We ran r2SCAN on Ge on Y's site next to Zr on Y's site in cubic Y2O3 in Ia-3 (charge -2, on the Y site with 6 O at 2.25 to 2.33 Å and the Y site with 6 O at 2.28 Å) and found that its Bader atomic charge at a single Y site (distance to defect centre: 4.8 Å) is 2.14 e and its Bader atomic charge at a single Y site (distance to defect centre: 5.4 Å) is 2.19 e.

When an Y substitutional on W (YW) in tungsten carbide W2C in P-31m, trigonal is calculated with r2SCAN, the partial charge on yttrium from Bader analysis is 1.55 e, the magnetic moment on the Y atom is 0 μ_B, the relaxation volume is 8.5 Å3 and the nearest Y–C separation is 2.25 Å.

We ran r2SCAN on an Y substitutional on Sc (YSc) in intermetallic ScAl in Pm-3m, cubic and found that its partial charge on yttrium from Bader analysis is 1.24 e, its magnetic moment on the Y atom is 0 μ_B, its relaxation volume is 8.5 Å3, its nearest Y–Al separation is 3.01 Å and its nearest Y–Sc separation is 3.37 Å.

When yttrium interstitial in amorphous Ta4N (initially placed in the largest voids and relaxed, averaged over sites) is calculated with r2SCAN (remark: a learned potential made the glass), the electrons lost by Y at the lowest-barrier hop's transition state (Bader analysis) is 1.19 e, the Bader volume of Y at the saddle point of the lowest-barrier hop is 14.5 Å3, the magnetic moment of Y at the easiest hop's saddle is 0 μ_B and the distance between Y and the closest neighboring atom at the saddle point of the lowest-barrier jump is 2.37 Å.

We ran r2SCAN on Y migration by the vacancy mechanism in OsAl in Pm-3m (on Os's site, paired with a vacancy of Os) and found that its Bader charge on Y at the saddle point is 1.38 e, its magnetic moment of Y at the transition state is 0 μ_B, its V_rel (saddle point) is 16.1 Å3, its shortest Y-Al interatomic distance at the saddle point is 2.75 Å and its shortest Y-Os interatomic distance at the saddle point is 2.93 Å.

When an Y substitutional on Al (YAl) in intermetallic Mo3Al in Pm-3n, cubic is calculated with r2SCAN, the partial charge on yttrium from Bader analysis is 1.21 e, the magnetic moment on the Y atom is 0 μ_B, the relaxation volume is 11.4 Å3 and the nearest Y–Mo separation is 2.85 Å.

We ran r2SCAN on an extra Y atom in amorphous SiOCN with 11% H (charge +1, mean over cells) (remark: the glass is a bond-switching model) and found that its q_Bader(Y) at the starting point of migration is 2.24 e, its total spin magnetic moment at the initial NEB endpoint is 0.0 μ_B, its nearest-neighbor distance of Y in the initial state of migration is 2.04 Å and its elastic strain energy of the glass network at the start of migration is 7.58 eV.

We ran r2SCAN on an extra Y atom in organosilicate glass (SiCOH) with one methyl group to each Si (charge +1, mean over cells' lowest sites) (remark: the glass is a bond-switching model) and found that its Bader partial charge of yttrium is 2.30 e and its total spin moment of the cell is 0.0 μ_B.

When a Y atom (in C12H14Y; bonded to 10 C, and to 2 O of the surface) of the adsorbed product of the step O-H* + Y(MeCp)3 → O-Y(MeCp)2* + MeCpH on OH-terminated α-cristobalite SiO2(101) bearing 4.9 single Si–OH groups per square nanometer (adsorbed at an areal density of 0.61/nm²) is calculated with r²SCAN on r²SCAN+rVV10 geometries (remark: the product may have lower forms), the atoms-in-molecules (AIM) charge on Y in the ground state is 2.04 e, the final-state Bader charge of Y, including the core-hole charge is 2.16 e and the increase in the adsorbate's Bader electron population with the core hole (an overestimate of the charge transfer) is 0.17.